DFT results

We ran DFT-PBE on MoRe (R-3m) (on the lattice of MoMn) and found that its density of states within about 0.2 eV of the Fermi energy is 0.957 states/eV per atom and its avg. Fermi velocity vF is 6.334 10⁵ m/s. When rhombohedral Ge2BiGaTe5 (R3m) (external pressure of 3 GPa) is calculated with DFT (LDA), the density of states within about 0.2 eV of the Fermi energy is 0.302 states/eV per atom. We ran DFT-PBEsol on Ti2CSi (Pmm2) and found that its density of states within about 0.2 eV of the Fermi energy is 0.584 states/eV per atom and its avg. Fermi velocity vF is 2.349 10⁵ m/s. When trigonal Pd3AgCuIn (P3m1) is calculated with DFT (LDA), the density of states within about 0.2 eV of the Fermi energy is 0.349 states/eV per atom. When rhombohedral NiPd (R-3m) is calculated with DFT-PBE, the density of states within about 0.2 eV of the Fermi energy is 1.542 states/eV per atom, the avg. Fermi velocity vF is 2.974 10⁵ m/s and the maximum atom-resolved spin moment is 0.836 μ_B. We ran DFT-PBE on monoclinic AgIn4AuSn4 (C2) and found that its density of states within about 0.2 eV of the Fermi energy is 0.434 states/eV per atom. When hexagonal InBN2 (P-6m2) (with the lattice vectors of GaBN2) is calculated with rev-vdW-DF2, the density of states within about 0.2 eV of the Fermi energy is 0.171 states/eV per atom and the avg. Fermi velocity vF is 3.466 10⁵ m/s. When orthorhombic W2IrPt (Pmm2) (uniaxially strained by +3% along [010]) is calculated with DFT (LDA), the density of states within about 0.2 eV of the Fermi energy is 0.526 states/eV per atom and the avg. Fermi velocity vF is 5.171 10⁵ m/s. When orthorhombic Fe5Co2 (Fmmm) (under biaxial strain of +2.4% in the (001) plane, other dimensions fixed) is calculated with DFT-PBE, the density of states within about 0.2 eV of the Fermi energy is 0.753 states/eV per atom, the spin polarization near the Fermi level is -32.50 %, the maximum atom-resolved spin moment is 2.703 μ_B, the elastic strain energy is 15.77 meV atom⁻¹ and the mean in-plane stress σ∥ (positive = tensile) is 8.795 GPa. When an ultrathin sheet of V2S3Se is calculated with DFT-PBEsol, the density of states within about 0.2 eV of the Fermi energy is 0.574 states/eV per atom, the spin polarization near the Fermi level is -12.44 % and the maximum atom-resolved spin moment is 0.698 μ_B. When hexagonal TiO (P6_3/mmc) is calculated with DFT-PBE (remark: doubtful), the density of states within about 0.2 eV of the Fermi energy is 0.175 states/eV per atom. When tetragonal La2NiSiO6 (P4/mmm) (external pressure of 6 GPa) is calculated with DFT-PBEsol, the density of states within about 0.2 eV of the Fermi energy is 0.157 states/eV per atom, the spin polarization near the Fermi level is -60.03 % and the maximum atom-resolved spin moment is 0.412 μ_B. When NaAg4P2 (R-3m) is calculated with PBE+D3(BJ), the density of states within about 0.2 eV of the Fermi energy is 0.278 states/eV per atom. We ran revPBE on an ultrathin sheet of NbSe2 and found that its density of states within about 0.2 eV of the Fermi energy is 0.923 states/eV per atom. We ran RPBE on Sc2YBAs4 (Pmmm) (at 5 GPa) and found that its density of states within about 0.2 eV of the Fermi energy is 0.336 states/eV per atom. When cubic IrCoAl2 (Fm-3m) is calculated with DFT-r2SCAN, the density of states within about 0.2 eV of the Fermi energy is 0.409 states/eV per atom and the avg. Fermi velocity vF is 3.357 10⁵ m/s. When cubic Mg7Mn (Fm-3m) is calculated with DFT-PBE (remark: not the ground state), the density of states within about 0.2 eV of the Fermi energy is 0.679 states/eV per atom, the spin polarization near the Fermi level is -38.10 % and the maximum atom-resolved spin moment is 3.727 μ_B. When trigonal Hf2TiC3 (P-3m1) is calculated with DFT-r2SCAN, the density of states within about 0.2 eV of the Fermi energy is 0.124 states/eV per atom. When tetragonal GeBiGaTe4 (I-4m2) is calculated with DFT-PBE, the density of states within about 0.2 eV of the Fermi energy is 0.560 states/eV per atom. We ran DFT-PBEsol on hcp Cu (P63/mmc) and found that its density of states within about 0.2 eV of the Fermi energy is 0.324 states/eV per atom and its avg. Fermi velocity vF is 10.00 10⁵ m/s. When orthorhombic KScNb2O6 (Amm2) is calculated with DFT-PBEsol, the density of states within about 0.2 eV of the Fermi energy is 0.320 states/eV per atom. When monoclinic Pt4SiGe3 (Pm) (external pressure of 6 GPa) is calculated with DFT (LDA), the density of states within about 0.2 eV of the Fermi energy is 0.239 states/eV per atom. When trigonal Ti2NbCN2 (P-3m1) (ε_biax = -1.5% in the (0001) plane) is calculated with DFT-PBEsol (remark: doubtful: the k-mesh, or the interpolation on it, may be too coarse), the density of states within about 0.2 eV of the Fermi energy is 0.359 states/eV per atom. We ran WC on Sr2HfNbO6 (P4/mmm) and found that its density of states within about 0.2 eV of the Fermi energy is 0.222 states/eV per atom.